When Sc2AlSi2 (space group P4/mbm) is calculated with MACE-MPA-0 (machine-learned potential), the average volume per atom is 17 A^3/atom.
We ran PET-MAD-S 1.6 (machine-learned potential) on orthorhombic InAl<sub>2</sub>N<sub>3</sub> (space group Imm2) ((010) biaxial strain, ε = -0.5%) and found that its average volume per atom is 12 A^3/atom.
When tetragonal AuIn<sub>4</sub>AlTe<sub>8</sub> (space group P-42m) is calculated with optB88-vdW, the average volume per atom is 36 A^3/atom.
We ran r²SCAN on monoclinic InAl<sub>3</sub>As<sub>3</sub>N (space group Pm) and found that its average volume per atom is 20 A^3/atom.
We ran GGA-PBEsol on BaMg4Ga2Sn (space group P4/mmm) and found that its average volume per atom is 25 A^3/atom.
When trigonal Nb<sub>2</sub>CuCS<sub>2</sub> (space group P3m1) is calculated with TPSS, the average volume per atom is 15 A^3/atom.
When GeSi7C8 (space group F-43m) is calculated with GGA-PBEsol, the average volume per atom is 11 A^3/atom.
When rhombohedral CdZnSe<sub>2</sub> (space group R3m) ((0001) biaxial strain, ε = +2%) is calculated with Stillinger-Weber (force field), the average volume per atom is 26 A^3/atom.